First-principles data

reaction WCp2* → W(Cp)* + (Cp)* on W(110) by rev-vdW-DF2 => W-C distance in the transition state (breaking bond) 3.39 Å, magnitude of the transition state's imaginary frequency (rigid slab) 53 cm-1, net Bader charge on the adsorbate in the transition state -0.90 e, zero-point correction to the forward barrier 0.06 eV